Calculated properties

Crystal; Symmetry; Case; Method; Remark; Result
Si; Fd-3m; cleavage through a sheet of interstitial H in the (111) plane, 7.8 H per nm² or 1 per primitive cell of the plane, neutral cell, cut between atomic planes 2.36 Å apart; r2SCAN; the guests' form in the crystal is probably only metastable; "rigid-body separation energy E_sep at a crack opening of 2.2 Å 0.509 J/m2; rigid separation energy in the large-separation limit 0.530 J/m2"
NbC; Fm-3m; cleavage on the (100) plane, cut between atomic planes 2.24 Å apart, with Nb and C outermost on both sides; r2SCAN; -; "rigid-body separation energy E_sep at a crack opening of 0.15 Å 0.186 J/m2; rigid-body separation energy E_sep at a crack opening of 0.3 Å 0.598 J/m2; rigid-body separation energy E_sep at a crack opening of 0.4 Å 0.916 J/m2; rigid-body separation energy E_sep at a crack opening of 0.45 Å 1.076 J/m2; rigid-body separation energy E_sep at a crack opening of 0.6 Å 1.542 J/m2; rigid-body separation energy E_sep at a crack opening of 0.8 Å 2.084 J/m2"